First-principles data

| formula | space group | system | method | remark | ionization potential [eV] |
|---|---|---|---|---|---|
| Ag1 Al1 Cd2 Se4(1 0 0) surface | No. 121 | slab thickness = 15.0 Å | r2SCAN | - | 6.2 |
| Cd1 Mg1 S2(0 1 0) surface | No. 59 | slab thickness = 15.9 Å | SCAN+rVV10 | - | 5.6 |
| CdI2-type SiS$_2$ | No. 164 | free-standing 2D crystal, 2 monolayers | LDA | - | 6.5 |
| Hf2 Pt1 Se4 Te2 | No. 8 | free-standing 2D crystal, 1L | rVV10 | doubtful | 4.9 |
| Cd4 S1 Se3(0 1 0) surface | No. 12 | slab thickness = 3.9 Å | PBEsol | - | 5.2 |
| Cd5S4Se | I-4 | (100) surface, 4.6 Å film | HSE06 | - | 6.6 |
| InGa5Se2S4 | Cm | sheet, 2 layers | rVV10 | doubtful | 6.1 |
| F6 Ni1 Sn2 | - | free-standing 2D crystal | LDA+U | - | 7.3 |